Simulation summary

strontium calcium iridium oxide (SrCa5Ir2O12) (P1, triclinic) by DFT-r2SCAN -> heat of formation -2.35 eV/atom
Pb2Ta2O7 (C2/m) by DFT-r2SCAN -> heat of formation -2.42 eV/atom
CdCaBaPAs (Cmc21, orthorhombic) by PET-MAD-S 1.6 (machine-learned potential) -> heat of formation -1.16 eV/atom
GaIn2P2As (I-4m2, tetragonal) by DFT-r2SCAN -> heat of formation -0.39 eV/atom
Bi2BaB2O7 (R32, rhombohedral) by MACE-MPA-0+D3(BJ) (machine-learned potential) -> heat of formation -2.19 eV/atom
hafnium zirconium tantalum selenide (HfZrTaSe6) (R3, rhombohedral) by rev-vdW-DF2 -> heat of formation -1.15 eV/atom
lanthanum iridium oxide (La3IrO7) (Cmcm, orthorhombic) by DFT-HSE06 -> heat of formation -2.69 eV/atom
yttrium gallium nitride (YGaN2) (P3m1, trigonal) by rSCAN (remark: doubtful: it includes the strain energy of another functional's geometry) -> heat of formation -1.04 eV/atom
ZnHg4Se4Te (Imm2, orthorhombic) by DFT-PBEsol -> heat of formation -0.25 eV/atom
In2Sb2Se3Te3 (P1, triclinic), sheet, 1 monolayer by SevenNet-l3i5 (machine-learned potential) (remark: doubtful: it includes the strain energy of another functional's geometry) -> heat of formation -0.29 eV/atom
Cs2H4AsPO8 (C2, monoclinic) by DFT-r2SCAN -> heat of formation -1.75 eV/atom
intermetallic CrRu3 (P63/mmc, hexagonal) by DFT-HSE06 -> heat of formation 0.32 eV/atom
Ba3Zn4Ge2 (C2/m) by DFT-PBEsol -> heat of formation -0.38 eV/atom
Y3Bi2S (P-3m1) by r2SCAN-L (remark: doubtful: it includes the strain energy of another functional's geometry) -> heat of formation -1.34 eV/atom
magnesium sulfide (P42/mnm, tetragonal) by DFT-r2SCAN -> heat of formation -1.63 eV/atom [measured: MgS (Fm-3m): formation enthalpy -1.8 eV/atom (298 K)]
strontium calcium copper oxide (SrCaCu4O6) (Pmm2, orthorhombic) by SevenNet-0 (machine-learned potential) -> heat of formation -1.37 eV/atom